DFT results

[rev-vdW-DF2] BH2F on B/Mo(110) at an B precoverage of 23.2 atoms/nm², 1.12 nm² of surface per periodic cell (remark: a bond is so stretched that an adsorbate may be little more than its pieces): shortest bond between an B atom of the adsorbate and an B atom of the surface = 1.77 Å, shortest H–B bond length between adsorbate and surface = 1.25 Å, B–H bond length in the adsorbate = 1.20 Å, B–F bond length in the adsorbate = 1.35 Å